First-principles data

formula	space group	system	functional	remark	result
short-circuited W(110)/HfO2(001)/W(110) capacitor with a polar Pca2_1 film	-	8 cation planes thick, bcc W strained to fit the film, abrupt single-domain model, polarization counted from cubic fluorite, with 1/2 N added for each outermost cation at its top interface, at the bottom electrode	r2SCAN+rVV10	this method missed its lab check; includes any change in the interface's bonding	n-type SBH difference between polarization states (away from minus toward the electrode) -0.57 eV; λ_eff of the electrode/film interface -0.044 Å
rutile (TiO2)	-	zinc-for-titanium substitution, M_tot = 0 μ_B at q = 0, M_tot = 1 μ_B at q = -1, metastable state at q = -1	HISS	one charge is never the lowest (negative U); depends on the cell's size; the host also self-traps holes; such values missed their lab check	full width at half maximum of the emission band at 0 K for hole capture at charge -1 0.66 eV
amorphous SiO2 with a surface OH concentration of 4.1 × 10¹⁴ cm⁻²	-	etch step (*O)3Si(OH) + HF(g) + NH3(g) → (*O)2SiF(OH) + *OH + NH3(g) (HF breaking the Si-O back bond, with NH3 as the proton's relay), one Si at the site coordinated before the step to O at 1.59, 1.61, 1.64 and 1.65 Å, 1.45 nm² simulation cell	r2SCAN+rVV10	a proton is already shared or passed in the adsorbed state; one patch of a glass that a learned potential made; one site of one small amorphous model; the surface is metastable, as it has a lower form	ZPE correction to the coadsorption energy of the two reactant molecules before reaction 0.16 eV
C	Fd-3m	defect pair of a carbon vacancy and a substitutional magnesium atom, minimum-energy configuration at every charge state	HSE	-	charge-state -2 relaxation volume, Fermi level pinned to the valence band edge 6.4 Å³; defect relaxation volume in charge state -2 at EF = E_CBM 4.7 Å³; rate of change of the formation energy with equibiaxial tensile strain in (001), charge -2, Fermi level at the top of the valence band -331 meV/%; strain sensitivity of the defect formation energy under [110] uniaxial tensile stress, signed minimum over orientations (q = -2, Fermi level at VBM) -253 meV/%; upper limit over orientations of the formation energy vs. tensile strain slope, uniaxial stress along [110], charge -2, Fermi energy at the valence band edge -75 meV/%
O vacancy in the near-interface region of SiO2 on strained Si0.75Ge0.25(001) (matched to Si)	-	2.0 Å into the amorphous SiO2 from interface 1, total charge +1, reaction: among the atoms of Si-H-Si, a step that breaks Si-H and forms Si-Si and O-H	r2SCAN + harmonic transition-state theory	one path at one site in one model; a more direct path may be much lower; only H's modes are counted; no tunnelling; not checked against measurements	factor by which the forward reaction is faster with hydrogen than with deuterium at 125 °C 1.9; factor by which the forward reaction is faster with hydrogen than with deuterium at 400 °C 1.6
β-Ga2O3	-	tungsten-for-gallium substitution, charge 0, spin 3/2, on the Ga site with 6 O at a mean 2.00 Å, about Cs symmetry, nucleus: Ga with 4 O at 1.82 to 1.86 Å, 3.4 Å from the atom with the most spin, mean of 2 alike	PBEsol on HSE06 geometries	the isotropic part lacks core polarization	A_iso(⁶⁹Ga) 46.4 MHz; Ga-69 dipolar hyperfine constant A_dip (A∥ = A_iso + 2A_dip) 0.98 MHz
bare wurtzite ZnO(10-10)	-	reaction NH3 → NH2* + H* (dissociative adsorption), in-plane supercell area of 1.34 nm²	r2SCAN+rVV10	-	length of the new hydrogen–oxygen bond in the reaction product 1.00 Å; length of the new nitrogen–zinc bond in the reaction product 1.89 Å
bare amorphous HfO2	-	reaction Hf(NMe2)4 → Hf(NMe2)3* + NMe2* (dissociative adsorption), 1.19 nm² cell	HSE06-D3(BJ)//r2SCAN+rVV10	r2SCAN+rVV10 missed its lab check on barriers; a higher saddle may lie on the way; one patch of a glass that a learned potential made; the saddle covers only a later part of the step; the saddle covers only part of the step; the saddle may be that of another motion	energy barrier in the reverse direction 0.17 eV
additional He atom in a-Ta2N	-	in one cell, at the most stable site, with nearby atoms Ta 2.20, N 2.23, N 2.40, N 2.49, Ta 2.78 Å away	r²SCAN	a learned potential made the glass	He net atomic charge (Bader partitioning) -0.08 e; approximate partial atomic volume of helium 9.5 Å³; displacement of the most displaced host atom (N) 0.68 Å
amorphous H12Si108 (a-Si:H, 10 at.% H)	-	reaction Si-Si + HCl → Si-Cl + H-Si of one molecule with one Si-Si bond, at one 2.29 Å bond picked for a low transition state, with the attacked Si bonded to 4 Si, and the leaving Si to 4 Si at angles of 62°, 111° and 138° to the bond, in the product	r2SCAN+rVV10	a learned potential made the glass; other bonds change too; the attacked bond doesn't fully break	interatomic distance between the attacked and leaving silicon atoms 2.69 Å; interatomic distance from the attacked Si center to the Cl of the reacting molecule 2.14 Å; internuclear distance r from the transferred H to the Cl of the attacking molecule 2.49 Å; distance between the leaving Si and the transferred H 1.62 Å
2H-MoS2	-	defect pair of a carbon-for-sulfur substitution and a carbon-for-sulfur substitution, 2H stacking, measured cell parameters, D3h configuration with net charge -1	RPBE	-	C–C bond length at the defect 1.707 Å
AlN	-	defect pair of a nitrogen vacancy defect and a lithium-for-aluminum substitution, charge -2, spin 1/2, about Cs symmetry, nucleus: Al with 4 N at 1.86 to 1.91 Å, 5.86 Å from the atom with the most spin, mean of 2 alike	r2SCAN on HSE06 geometries	-	aluminum-27 nuclear quadrupole coupling eQV_zz/h -3.27 MHz; Voronoi spin population of the atom 0.009 electrons